[r²SCAN+rVV10] KNaBeCl4 [#11]: nearest neighbours (Be–Cl) = 2.01 Å, nearest neighbours (Na–Cl) = 2.77 Å, nearest neighbours (K–Cl) = 3.06 Å
[DFT-r2SCAN] Ca2Co2GaC [Immm]: nearest neighbours (Co–C) = 1.77 Å, nearest neighbours (Co–Ga) = 2.37 Å, nearest neighbours (Ca–C) = 2.60 Å
[DFT-r2SCAN] Nd2Re3Si5 [#128]: nearest neighbours (Re–Si) = 2.46 Å, nearest neighbours (Nd–Si) = 2.89 Å
[DFT-r2SCAN] Ba4AgTa3O12 [#229]: nearest neighbours (Ta–O) = 1.88 Å, nearest neighbours (Ag–O) = 2.30 Å, nearest neighbours (Ba–O) = 2.95 Å
[DFT-r2SCAN] Ho3Ru4Si12 [#64]: nearest neighbours (Ru–Si) = 2.31 Å, nearest neighbours (Ho–Si) = 2.96 Å
[r²SCAN+rVV10] Li2AgLaI6 [R3]: nearest neighbours (Li–I) = 2.92 Å, nearest neighbours (Ag–I) = 3.00 Å, nearest neighbours (La–I) = 3.14 Å
[DFT-r2SCAN] Ce3ZnAlS7 [#173]: nearest neighbours (Al–S) = 2.23 Å, nearest neighbours (Zn–S) = 2.24 Å, nearest neighbours (Ce–S) = 2.84 Å
[r²SCAN+U] KNiRhF5 [#74]: nearest neighbours (Ni–F) = 1.98 Å, nearest neighbours (Rh–F) = 1.99 Å, nearest neighbours (K–F) = 2.70 Å
[DFT-r2SCAN] GdRuGa3 [Pm-3m]: nearest neighbours (Ru–Ga) = 2.66 Å, nearest neighbours (Gd–Ga) = 2.97 Å
[DFT-r2SCAN] ordered Ta0.8Nb0.2Ru [#123]: nearest neighbours (Ta–Ru) = 2.64 Å, nearest neighbours (Nb–Ru) = 2.87 Å
[r²SCAN+rVV10] RbAg2U2S6 [#2]: nearest neighbours (Ag–S) = 2.47 Å, nearest neighbours (U–S) = 2.65 Å, nearest neighbours (Rb–S) = 3.13 Å
[DFT-r2SCAN] LaMgCoAl2 [#123]: nearest neighbours (Co–Al) = 2.29 Å, nearest neighbours (Mg–Co) = 2.38 Å, nearest neighbours (La–Mg) = 3.24 Å
[DFT-r2SCAN] Rb3LiOsO4 [C2/c]: nearest neighbours (Os–O) = 1.89 Å, nearest neighbours (Li–O) = 1.92 Å, nearest neighbours (Rb–O) = 2.80 Å
[DFT-r2SCAN] La3Ag2Zn7 [R-3m]: nearest neighbours (Ag–Zn) = 2.71 Å, nearest neighbours (Zn–Zn) = 2.78 Å, nearest neighbours (La–Ag) = 3.21 Å, nearest neighbours (La–Zn) = 3.26 Å
[DFT-r2SCAN] RbAu2Tl2 [#12]: nearest neighbours (Au–Au) = 2.87 Å, nearest neighbours (Au–Tl) = 2.92 Å, nearest neighbours (Rb–Au) = 3.45 Å
[r²SCAN+U] Na2MnU2(C2O4)6·4H2O [#2]: nearest neighbours (H–O) = 0.97 Å, nearest neighbours (C–O) = 1.23 Å, nearest neighbours (Mn–O) = 2.16 Å, nearest neighbours (Na–O) = 2.32 Å, nearest neighbours (U–O) = 2.36 Å